Calculated properties

Q: What does RPBE//r2SCAN+rVV10 give for the etch step (*Si)3SiF + HCl(g) → (*Si)2SiClF + *SiH (HCl breaking the Si-Si back bond) on Si(111) with a full layer of H, one on each top Si atom (1.15 nm² surface cell) (remark: not checked against measurements)?
A: The adsorption energy before reaction (negative if bound) is -0.03 eV and the reaction energy (from the separated reactants to the product) is 0.46 eV.

Q: What does HSE06-D3(BJ)//r2SCAN+rVV10 give for the reaction O-Hf(MeCp)2(OMe)* + H2S → O-Hf(MeCp)2(SH)* + MeOH (co-reactant's ligand exchange; following O-H* + Hf(MeCp)2Me(OMe) → O-Hf(MeCp)2(OMe)* + CH4; the grafted Hf is bonded to one O of the surface) on low-cristobalite SiO₂(101) with 4.9 single silanol groups per square nanometre (1.63 nm² surface cell) (remark: not checked against measurements)?
A: The adsorption energy before reaction (negative if bound) is -0.51 eV, the reaction energy (from the separated reactants to the separated products) is 0.02 eV, the reaction energy (from the separated reactants to the separated products, at the best site found) is -0.03 eV, the reaction energy (from the separated reactants to the adsorbed products, before desorption) is -0.56 eV and the desorption energy of the gaseous product is 0.58 eV.